Calculated properties

GeSb2Se2Te2 [I-4m2, tetragonal] was studied in SevenNet-0 (machine-learned potential), where its atomic volume equals 29.3 Å³/atom. Within r²SCAN, Y3InGa2N6 [P3m1, trigonal] is found to have an atomic volume of 15.5 Å³/atom. K2CuF4 [P21/c, monoclinic] was studied in r²SCAN, where its highest spin magnetic moment among all atomic sites equals 0.744 Bohr magnetons. ordered Mg0.25Zn0.75O [Cm, monoclinic] (ε = +3% along [001], all other strain components zero) was studied in PBE, where its mean nearest-neighbour (NN) spacing equals 2.014 Å, its shortest Mg nearest-neighbour distance equals 2.001 Å and its longest Mg–neighbour distance in the first coordination sphere equals 2.019 Å. Zr4CoIr3Sb4 [P-43m, cubic] (using the Ti4CoIr3Sb4 cell parameters) was studied in PBEsol, where its computed minimum direct band gap equals 1.416 eV. Cd2MgBr6 [P-3m1, trigonal] was studied in PET-OMAD-S (machine-learned potential), where its heat of formation equals -0.96 eV atom⁻¹. Within revTPSS, ordered Mo0.5W0.5Te2 [P-6m2, hexagonal] (remark: doubtful) is found to have a directionally averaged hole effective mass (harmonic mean) of 0.531 m_e. Pt6Si2Ge [P-6, hexagonal] was studied in PBEsol, where its atomic volume equals 14.6 Å³/atom. SnSi6Ge7 [R3m, rhombohedral] (uniaxially strained by -1% along [0001]) was studied in PET-MAD-S 1.6 (machine-learned potential), where its atomic volume equals 22.2 Å³/atom. Within PBEsol, ordered CuIn0.75Al0.25O2 [C2/m, monoclinic] (ε_biax = +1.5% in the (001) plane, all other strains zero) is found to have a mean nearest-neighbour (NN) spacing of 1.921 Å, a shortest Cu nearest-neighbour distance of 1.833 Å and a longest Cu–neighbour distance in the first coordination sphere of 1.891 Å. Ga3Ge2 [R-3m, rhombohedral] was studied in rVV10, where its density ρ equals 5.809 g/cm^3, its mean nearest-neighbour (NN) spacing equals 3.040 Å, its unit-cell parameter a equals 3.040 Å, its lattice parameter c equals 37.97 Å and its mean distance d_avg of the 12 nearest atoms from the Ga site equals 3.063 Å. Within WC, α-BiNbO4 (+4.5% shear, axes [100] and [010]) (remark: doubtful) is found to have an effective mass of electrons of 0.93 m_e. Within r²SCAN, Zr2InN [P63/mmc, hexagonal] is found to have a density ρ of 7.390 g/cm^3, a mean nearest-neighbour (NN) spacing of 2.487 Å, a unit-cell parameter a of 3.292 Å, a lattice parameter c of 14.90 Å and a mean distance d_avg of the 6 nearest atoms from the N site of 2.276 Å. In the lab, it shows a density of 7.53 g/cm³ (hexagonal, X-ray density) and a = 3.27, c = 14.83 Å (MAX phase). magnesite (MgCO3) [R-3c, rhombohedral] (+3% isotropic strain within the (11-20) plane) was studied in r2SCAN+rVV10, where its effective mass of electrons equals 1.10 m_e. Within TPSS, SnGe2WO8 [Cmm2] (remark: doubtful: it includes the strain energy of another functional's geometry) is found to have a heat of formation of -1.68 eV atom⁻¹. Within r²SCAN, Re2N3F3 [C2, monoclinic] (remark: doubtful) is found to have a mean density of states in a window of roughly ±0.2 eV centred on E_F of 0.104 states/eV per atom. ordered AlSb0.75P0.25 [P-43m, cubic] was studied in HSE06@PBE, where its computed electronic band gap equals 1.45 eV. simple cubic As was studied in PBEsol (remark: doubtful), where its polycrystalline Poisson's ratio ν (Hill average) equals 0.313, its longitudinal sound velocity v_l (polycrystalline) equals 4.698 km/s, its isotropic aggregate V_S equals 2.451 km/s and its Θ_D (elastic) equals 300.3 K. Experimentally, As (rhombohedral, R-3m) has a Debye temperature of 282 K. WS [P-6m2, hexagonal] was studied in r²SCAN, where its heat of formation equals 0.17 eV atom⁻¹. Within PBEsol, WTi3Si2Ge2 [Pm, monoclinic] (-1.2% isotropic strain within the (001) plane) is found to have an atomic volume of 14.8 Å³/atom. Within PBEsol, PdCuCoSn [F-43m] (at 5 GPa) (remark: doubtful) is found to have a magnetic moment of 0.29 μB per atom. RuCo5 [P2/m, monoclinic] was studied in PBE, where its magnetic moment equals 1.40 μB per atom. Within PBE, ordered AuCl0.5Br0.5 [Amm2, orthorhombic] (remark: doubtful: it includes the strain energy of another functional's geometry) is found to have a heat of formation of 0.11 eV atom⁻¹. Within PET-OMat-S (machine-learned potential), Ba2ZrTiO6 [P4/mmm] (+1.5% biaxial strain in the (001) plane, other dimensions held) is found to have a strain energy per atom of 7.029 meV atom⁻¹ and an average in-plane stress (σ_xx + σ_yy)/2 (tensile > 0) of 5.117 GPa.